At the r²SCAN ΔSCF level, Ca on Hf's site next to interstitial Cu in monoclinic HfO2 in P21/c (charge -3, atom: Cu with 4 O at 1.97 to 2.42 Å, 4 Hf at 2.56 to 2.81 Å and 1 Ca at 2.58 Å, part of the defect) (remark: such values missed their lab check, which had only other elements) shows a Cu 2p core-level binding energy shift relative to substitutional Cu on the Hf site in charge state -3 of 1.83 eV, a Cu 2p BE shift due to initial-state effects, relative to the Cu-on-Hf defect at q = -3 of 2.42 eV and a final-state relaxation contribution to the Cu 2p BE shift (reference: Cu on the Hf sublattice at charge -3) of -0.59 eV.